Formula & Symmetry & Case & Theory & Remark & Formation energy [eV per atom] & measured \\
\hline
orthorhombic ordered Y$_2$Al$_{0.5}$Ga$_{0.5}$Sn$_2$ & No. 47 & superlattice, 1/1 stacking & PET-OMat-S (machine-learned potential) & - & -0.6 & - \\
HfZrNi4Si4 & Cmmm & 1 + 1 superlattice & PBEsol & - & -0.9 & - \\
trigonal BaAt$_2$ & No. 164 & - & r2SCAN+D3(BJ) & - & -2.0 & - \\
Hf2TeSe & Pmc21 & - & PBEsol & - & -0.9 & - \\
monoclinic ordered InSb$_{0.25}$As$_{0.5}$P$_{0.25}$ & No. 6 & superlattice, 2/2 stacking & r2SCAN & - & -0.3 & - \\
monoclinic Bi$_2$Sn$_2$InTl & No. 6 & superlattice, 2/2 stacking & PBEsol & - & 0.0 & - \\
rhombohedral ordered Hf$_2$CTe$_{0.5}$Se$_{0.5}$ & No. 160 & superlattice, 2/2 stacking & MACE-MPA-0 (machine-learned potential) & - & -1.0 & - \\
orthorhombic Au$_4$Pd & No. 71 & - & r2SCAN & - & -0.1 & - \\
NbSeS & C2/m & - & rVV10 & - & -1.0 & - \\
hexagonal ordered HfZrCSe$_{0.5}$S$_{0.5}$ & No. 187 & superlattice, 1/1 stacking & N12 & - & -1.3 & - \\
tetragonal InTlNb$_6$ & No. 115 & superlattice, 2/2 stacking & r2SCAN & - & 0.0 & - \\
tetragonal SnPtSrSiGe & No. 99 & superlattice, 2/2 stacking & PBEsol & - & -0.7 & - \\
tetragonal Al$_2$IrCoBe$_8$ & No. 115 & superlattice, 1/1 stacking & LDA & doubtful: it includes the strain energy of another functional's geometry & -0.5 & - \\
Y3ZnN & P4/mmm & - & PET-OMat-S (machine-learned potential) & - & -0.8 & - \\
orthorhombic PbGe$_3$C & No. 44 & - & PBEsol & - & 0.4 & - \\
tetragonal CoIr$_2$MgC & No. 123 & - & PBEsol & - & -0.1 & - \\
orthorhombic Ir$_2$SrB$_2$ & No. 70 & - & SevenNet-l3i5 (machine-learned potential) & - & -0.6 & - \\
trigonal ordered Hf$_2$OsAl$_{1.5}$In$_{1.5}$ & No. 164 & superlattice, 2/2 stacking & MS0 & - & -0.3 & - \\
tetragonal IrCeSi & No. 109 & - & optB86b-vdW & doubtful: it includes the strain energy of another functional's geometry & -0.9 & - \\
tetragonal AuCuRh$_2$Ta$_2$ & No. 99 & superlattice, 1/1 stacking & mBEEF & doubtful: it includes the strain energy of another functional's geometry & -0.4 & - \\
CuTlSe2 & I-42d & - & LDA & doubtful: it includes the strain energy of another functional's geometry & -0.2 & formation enthalpy -97.91 kJ/mol (298 K, EMF) \\
Ca2Rh2SiGeN2 & P4mm & 1 + 1 superlattice & PBEsol & - & -1.0 & - \\
Y2Ir2AlGa2 & Cm & - & HSE06 & doubtful: it includes the strain energy of another functional's geometry & -0.9 & - \\
cubic Co$_8$N & No. 225 & - & PBEsol & - & 0.0 & - \\
tetragonal Pt$_2$SrSb$_2$ & No. 129 & - & PET-MAD-S 1.6 (machine-learned potential) & - & -0.8 & - \\
BaSrSb4 & Pm & 1 + 1 superlattice & PBEsol & - & -0.7 & - \\
Ta2AsP & Pmm2 & 2 + 2 superlattice & PET-OMat-S (machine-learned potential) & - & -0.7 & - \\
A15 W3Si & Pm-3n & - & r2SCAN+D3(BJ)-ATM+SOC & - & 0.0 & - \\
rhombohedral InScSe$_2$ & No. 160 & - & r2SCAN & doubtful: it includes the strain energy of another functional's geometry & -1.4 & - \\
NaAgCdSeS & P3m1 & 1 + 1 superlattice & RPA@r2SCAN & - & -0.7 & - \\
tetragonal ordered Zr$_2$Si$_{0.5}$Ge$_{0.5}$ & No. 125 & superlattice, 1/1 stacking & BLYP & doubtful: it includes the strain energy of another functional's geometry & -0.6 & - \\
B2 RuV & No. 221 & - & LAK & - & -0.3 & - \\